Pd4AsN7 (R3) was studied in GGA-PBEsol, where its alloy formation enthalpy from the Pa-3 parent compounds PdN2 and PdAs2 equals 155.0 meV/atom.
PdAsN (P213, No. 198) was studied in WC (remark: doubtful: it includes the strain energy of another functional's geometry), where its alloy formation enthalpy from the Pa-3 parent compounds PdN2 and PdAs2 equals 150.8 meV/atom.